ordered AlP₀.₅Sb₀.₅ [R3m], -1.5% (10-10) biaxial strain, out-of-plane dimension fixed
functional: PET-OMAD-S (machine-learned potential)
remark: without LO-TO splitting
maximum zone-center phonon frequency (no LO-TO splitting): 427 cm^-1

InTe [I4/mcm]
functional: PBEsol
remark: without LO-TO splitting
maximum zone-center phonon frequency (no LO-TO splitting): 181 cm^-1